First-principles data

compound, space group, functional, polycrystalline longitudinal sound velocity [km/s], polycrystalline transverse sound velocity [km/s], Debye temperature from elastic constants [K]
TlCdInI5Br, P1, PBEsol, 2.087, 1.036, 101.9